{"formula": "orthorhombic dibarium silicate", "sg": "Pnma", "xc": "HSE06, with r2SCAN's spin-orbit correction", "computed bandgap of the photodiode absorber [eV]": 6.42}
{"formula": "Ti6SnSb", "sg": "Pm-3", "xc": "DFT-PBEsol", "average volume per atom [Å³ per atom]": 17.2}
{"formula": "Al2TeSe", "sg": "P-6m2", "xc": "ensemble Monte Carlo (on r2SCAN's valleys corrected by HSE06)", "remark": "still rising where the simulation ends", "electron v_d,max [10⁷ cm/s]": 0.76}
{"formula": "BiMnGaO5", "sg": "Pbam", "xc": "Boltzmann equation in r2SCAN+U", "relative contribution of phonon coherences to the lattice thermal conductivity at 300 K (BTE, r2SCAN+U) [%]": 15.05, "mean fractional phonon linewidth ⟨Γ/ω⟩ at T = 300 K from r²SCAN+U [%]": 2.4}
{"formula": "Sr-åkermanite (distrontium magnesium disilicate)", "sg": "P-421m", "xc": "DFT-r2SCAN", "maximum electromechanical coupling coefficient k_t² [%]": 0.0, "maximum longitudinal piezoelectric coefficient d_33 [pC/N]": 0.1, "e_33,max [C m⁻²]": 0.02, "highest e31,f of a substrate-clamped film [C m⁻²]": 0.15, "maximum longitudinal piezoelectric voltage coefficient [mV m/N]": 0.9, "highest thin-film figure of merit for energy harvesting (e31,f²/ε) [GPa]": 0.4}
{"formula": "Pt3Au", "sg": "R-3m", "xc": "DFT-r2SCAN", "density [g/cm^3]": 20.56, "energy above the lowest-energy combination of other phases [meV atom⁻¹]": 30, "cohesive energy per atom [eV atom⁻¹]": 5.09, "electronic DOS g(E_F) [per eV per atom]": 1.26}
{"formula": "Zr3TcPd2", "sg": "P4/mmm", "xc": "DFT-r2SCAN", "density [g/cm^3]": 8.85, "energy above the lowest-energy combination of other phases [meV atom⁻¹]": 30, "cohesive energy per atom [eV atom⁻¹]": 5.86, "electronic DOS g(E_F) [per eV per atom]": 0.66}
{"formula": "CuGaSeS(011) slab", "sg": "I212121", "xc": "DFT-r2SCAN", "surface energy γ [J/m²]": 0.50}
{"formula": "AlB2-type yttrium diboride(11-21) slab", "xc": "DFT-r2SCAN", "surface energy γ [J/m²]": 1.86}
{"formula": "MgBi2", "sg": "C2/m", "xc": "G0W0@r2SCAN", "τ_e at 2 eV (G₀W₀) [fs]": 8.6, "hot-electron inelastic mean free path at 2 eV calculated with G0W0 [nm]": 6.6, "hot-electron inelastic mean free path at 5 eV calculated with G0W0 [nm]": 1.7, "G0W0 hole lifetime at 2 eV [fs]": 6.0, "hole λ_inel (2 eV, G₀W₀) [nm]": 4.5}
{"formula": "Cs2AgZn(SCN)5", "sg": "Pmn21", "xc": "TASK", "computed E_g,dir^TASK − E_g,fund^TASK [eV]": 0.00}
{"formula": "wurtz-stannite Li2CdSnS4", "xc": "G0W0@r2SCAN", "G0W0 electron lifetime at 15 eV above the CBM [fs]": 0.75}
{"formula": "BaSeO4", "sg": "Pnma", "xc": "DFT-r2SCAN", "ε_∞ (r2SCAN)": 2.98}
{"formula": "alpha-Al4SiC4", "xc": "Boltzmann equation in r2SCAN+rVV10", "wave-like tunneling fraction of the lattice thermal conductivity at 300 K from the Boltzmann transport equation with r2SCAN [%]": 1.09, "κ_L anisotropy (max/min) at 300 K from the r²SCAN phonon BTE": 1.61, "lowest principal lattice thermal conductivity at 300 K from the phonon Boltzmann equation with r2SCAN force constants [W m⁻¹ K⁻¹]": 20.71, "average frequency-normalised phonon linewidth at 300 K (Boltzmann transport, r2SCAN) [%]": 0.87, "r2SCAN BTE lattice thermal conductivity at 300 K, averaged over x, y and z [W m⁻¹ K⁻¹]": 29.18, "direction-averaged lattice thermal conductivity κ_L for 20 nm grains at 300 K from dispersion-corrected r2SCAN [W m⁻¹ K⁻¹]": 9.69}
{"formula": "RhCu4", "sg": "I4/m", "xc": "DFT-r2SCAN", "density [g/cm^3]": 9.88, "energy above the lowest-energy combination of other phases [meV atom⁻¹]": 23, "cohesive energy per atom [eV atom⁻¹]": 4.18, "electronic DOS g(E_F) [per eV per atom]": 0.37}
{"formula": "caesium silver bismuth chloride double perovskite(100) slab", "xc": "r2SCAN+rVV10", "surface energy γ [J/m²]": 0.32}